Simulation summary

compound & system & theory & remark & result \\
\hline
gaseous SiO(OH)2 & name: dihydroxooxosilicon & binary-encounter-Bethe (BEB) theory on Hartree-Fock orbitals with an ωB97M-V threshold & not checked against measurements & electron-impact ionization rate coefficient (Maxwellian electrons, kT = 2 eV) 9.7e-17 m³/s; electron-impact ionization rate coefficient (Maxwellian electrons, kT = 3 eV) 9.2e-16 m³/s; electron-impact ionization rate coefficient (Maxwellian electrons, kT = 5 eV) 6.9e-15 m³/s; electron-impact ionization rate coefficient (Maxwellian electrons, kT = 10 eV) 4.1e-14 m³/s \\
bare (110)-oriented tungsten surface & C atom (in C8H22MoN4; bonded to 3 H and N; one of 5 alike) of reacted Mo(NMe2)4 (split into C8H22MoN4 (on W) and 2 × H (on W)), adsorbed at a surface density of 0.88 × 10¹⁴ per cm² & r2SCAN ΔSCF on r2SCAN+rVV10 geometries & not checked against measurements; other products may be lower & core-level C 1s binding-energy shift (relative to C bonded to 3 H and N in gaseous Mo(NMe2)4, after adding the adsorbate-free surface's work function) -0.51 eV; initial-state part of the C 1s shift (relative to C bonded to 3 H and N in gaseous Mo(NMe2)4, after adding the adsorbate-free surface's work function) 1.47 eV; final-state (screening) part of the C 1s shift (relative to C bonded to 3 H and N in gaseous Mo(NMe2)4, after adding the adsorbate-free surface's work function) -1.98 eV \\
hexagonal lanthanum(III) oxide & Al_{La} defect, net spin moment: 1 μB for charge +1, 0 μB for charge 0 & HISS & such barriers missed their lab check, and real ones can be far lower & classical capture barrier from the configuration-coordinate curves (electron capture at charge +1) 2.45 eV; Marcus capture barrier (electron capture at charge +1) 2.39 eV \\
near-interfacial V_O in an amorphous HfO₂/InGaZnO₄ bilayer, both layers amorphous & 0.1 Å into the amorphous InGaZnO4 from interface 2, total charge +1, reaction: H in the O vacancy → the vacancy + H on a nearby anion & HISS & one path at one site in one model; the products have a lower arrangement; not checked against measurements & reverse barrier 0.42 eV; reaction energy (final less initial state) 1.01 eV \\
clean TiN (100) facet & bis(cyclopentadienyl)ruthenium adsorbed on a full inhibitor layer of 3-hexyne (bound by hexyne → C6H9* + ½ H2; 2.8 per nm²), 1.78 nm² surface unit cell & r2SCAN+rVV10 & not checked against measurements; its electronic state is in doubt & molecular adsorption energy (negative if bound) -0.67 eV \\
antipolar Pbca HfO₂ (010) slab in vacuum (6 cation layers) & reference cell for hkl: 10.0 × 5.2 × 5.0 Å, adsorbate loading per face: 5 H₂O per 50 Å² & r2SCAN+rVV10 & this method missed its lab check & surface energy (mean of both faces, relative to the crystal and free H2O at 0 K) -0.28 J/m2; energy change from the bare film (per H2O taken up, negative if favorable) -1.577 eV \\
amorphous InGaZnO₄ cooled from the melt at 3 K/ps & O atom (bonded to 3 In and 1 Ga at 1.87 to 2.43 Å), non-defective cell, melt-quench realization 2 & HSE06 on r2SCAN geometries & such values missed their lab check; a learned potential made the glass & quadrupole coupling C_Q of ¹⁷O -2.77 MHz \\
SiH(CH₃)₃* → Si(CH₃)₃* + H* on Cu(111) & - & r2SCAN+rVV10//rev-vdW-DF2 & the same calculation in rev-vdW-DF2 missed its lab check & activation barrier from the adsorbed reactant 0.18 eV; energy of the transition state relative to the gas-phase reactant -0.51 eV \\
Q³ α-cristobalite SiO₂(101) surface (4.9 SiOH nm⁻²) & band of the O-H stretch of hydrogen-bonded OH bonded to Si (2 modes per cell) at the reacting site before the step Hf-O-H* + HfCl4 → Hf-O-HfCl3* + HCl (earlier: HfCl4 binds at O-H and loses Cl as HCl, then H2O replaces the grafted group's Cl with OH, releasing HCl (three times)), 1.6 nm² supercell & rev-vdW-DF2 & - & mean length of the stretching bonds 0.995 Å \\
gaseous RhHF2 & name: difluorohydridorhodium & ωB97M-V without VV10//ωB97X-D3(BJ) & - & dipole moment 0.32 D \\
wurtzite CoO(0001) with 5.7 bridging OH per nm² (a model of cobalt's native oxide) & reaction [C2H3O2]* + MoCl5 → Cl* + [C2H3O2]MoCl4* at a full inhibitor layer of acetic acid (bound by AcOH + OH* → C2H3O2* + H2O; 5.7 per nm²), 1.40 nm² cell, gas at 10 Pa & transition-state theory on optB88-vdW//r2SCAN+rVV10 & not checked against measurements; from a constrained structure, not a true saddle; its electronic state is in doubt; other bonds change too; this method nearly closes the oxide's gap; with estimated vibrations & log10 of the reverse rate constant in s⁻¹ (400 °C) 8.7 \\
gas-phase dissociative ionization e⁻ + Al(iPr)Cl2 → AlCl2 + iPr⁺ + 2 e⁻ & - & PBE0-D3(BJ)//ωB97X-D3(BJ) & not checked against measurements & thermochemical threshold energy at 0 K 10.31 eV \\
gas-phase reaction ZrF4(SMe2) → ZrF4 + Me2S & - & a collision-limit estimate on ωB97M(2)//PBE0-D3(BJ) & not checked against measurements & log10 of an upper bound on the high-pressure rate constant in s⁻¹ (200 °C) 9.6; log10 of an upper bound on the high-pressure rate constant in s⁻¹ (300 °C) 11.0; log10 of an upper bound on the high-pressure rate constant in s⁻¹ (400 °C) 11.9 \\
one Ga atom replacing one Si atom 1.9 Å under the Si-terminated (10-12) face of TaSi₂ & - & rev-vdW-DF2 & - & height of Ga above the clean surface's top atoms -1.94 Å; displacement of Ga from the lattice site 0.05 Å; distance from Ga to the nearest Si 2.54 Å; distance from Ga to the nearest Ta 2.61 Å; Bader charge of Ga -0.22 e; largest displacement of a host atom 0.07 Å \\
(111)-oriented silicon in which every top surface atom carries one H atom & etch step (*Si)3Si• + CH3Cl(g) → (*Si)3SiCl + CH3(g) (the dangling bond taking Cl from CH3Cl), 1.15 nm² supercell & HSE06-D3(BJ)//r2SCAN+rVV10 & not checked against measurements & adsorption energy before reaction (negative if bound) -0.26 eV; reaction energy (from the separated reactants to the separated products) -0.50 eV; reaction energy (from the separated reactants to the adsorbed products, before desorption) -0.55 eV; desorption energy of the gaseous product 0.05 eV \\
Al- and Ta-codoped o-HfO₂ (Pca2₁), Al at 3.12% and Ta at 3.12% of the cation sublattice & unstressed, disorder represented by a single Hf₃₀AlTaO₆₄ quasirandom cell & GGA-PBEsol & not checked against measurements & lattice constant a 5.227 Å; lattice constant b 5.001 Å; lattice constant c 5.031 Å \\